At the hybrid DFT (HSE06) level, a substitutional B impurity adjacent to a lattice vacancy (B_{Si}–V_{Si}) in diamond cubic Si (charge 0, spin 1/2, about Cs symmetry, nucleus: Si with 4 Si at 2.35 to 2.36 Å, 3.81 Å from the atom with the most spin, mean of 2 alike) (remark: the isotropic part lacks core polarization) shows an isotropic hyperfine interaction with the ²⁹Si nucleus of -28.6 MHz and an anisotropic part b of the silicon-29 hyperfine interaction (where A∥ = a + 2b) of -4.56 MHz.
At the DD-PBE0 on HSE06 geometries level, H at an interstitial site (Hᵢ) in 4H-SiC (4H polytype, charge 0, spin 1/2, about C3v symmetry, nucleus: Si with 4 C at 1.89 to 1.91 Å and 1 H at 1.94 Å, 1.94 Å from the atom with the most spin, mean of 3 alike) (remark: this charge is never the stable one; the isotropic part lacks core polarization) shows an isotropic hyperfine interaction with the ²⁹Si nucleus of -34.2 MHz and an anisotropic part b of the silicon-29 hyperfine interaction (where A∥ = a + 2b) of 0.52 MHz.